Simulation summary

Ge atom at the [12̄10]-axis symmetric tilt grain boundary on the (202̄1) plane of hcp Ru, substituting for Ru 1.3 Å from the boundary plane, one solute atom per 0.72 nm²; r2SCAN meta-GGA (remark: this method missed its lab check); segregation energy from a substitutional site in bulk Ru (negative if bound): -0.48 eV